Calculated properties

| Crystal | Symmetry | Case | Method | Remark | Result |
|---|---|---|---|---|---|
| monoclinic HfO$_2$ | - | pair made of a W-for-Hf substitution and an O vacancy, O site in a shell of 4 Hf, mean radius 2.20 Å, charge states 0 and -1 with net moments of 2 μB and 3 μB respectively, the -1 state being metastable | DD-r2SCAN | such barriers missed their lab check, and real ones can be far lower | Marcus capture barrier (electron capture at charge 0) 0.00 eV |
| corundum (Al$_2$O$_3$) | - | pair made of a La-for-Al substitution and an O vacancy, spin state with total moment 1 μB for defect charge +3 and 0 μB for defect charge +2 | r²SCAN | one charge would lose its carrier to a band; from an extrapolated curve; such barriers missed their lab check, and real ones can be far lower | Marcus capture barrier (hole capture at charge +2) 0.51 eV |
| Si | - | pair made of As at a substitutional site and As at a substitutional site, spin state with total moment 0 μB for defect charge +2 and 1 μB for defect charge +1 | HISS | the pair isn't bound at some charges; such barriers missed their lab check, and real ones can be far lower | Marcus capture barrier (electron capture at charge +2) 0.16 eV; classical capture barrier from the configuration-coordinate curves (hole capture at charge +1) 0.19 eV; Marcus capture barrier (hole capture at charge +1) 0.23 eV |
| HfSiO$_4$ | I4$_1$/amd | La-for-Hf substitution, spin state with total moment 1 μB for defect charge 0 and 0 μB for defect charge -1 | DD-r2SCAN | the carrier changes its orbital on the way; such barriers missed their lab check, and real ones can be far lower | Marcus capture barrier (hole capture at charge -1) 0.00 eV |
| rutile GeO2 | P42/mnm | Cu on Ge's site, net spin 2 μB at charge -1 and 1 μB at charge -2 | HISS | such barriers missed their lab check, and real ones can be far lower | Marcus capture barrier (electron capture at charge -1) 0.45 eV; classical capture barrier from the configuration-coordinate curves (hole capture at charge -2) 0.99 eV; Marcus capture barrier (hole capture at charge -2) 0.84 eV |
| ordered Hf$_{0.5}$Zr$_{0.5}$O$_2$ | Pc | pair made of a C-for-O substitution and interstitial H, 1Hf+2Zr-coordinated O site (mean 2.11 Å), net spin polarization 0 μB in the +1 charge state and 1 μB in the 0 charge state | HISS | a lower electronic state was found; one charge is never the lowest (negative U); the carrier changes its orbital on the way; one vibration describes it poorly; other motions may carry the capture; the host also self-traps holes; from an extrapolated curve; such barriers missed their lab check, and real ones can be far lower | Marcus capture barrier (hole capture at charge 0) 0.03 eV |